Q: What does r2SCAN meta-GGA give for Ba3ScAlO6 in Cmcm, No. 63?
A: The conduction-band effective mass is 1.02 m0.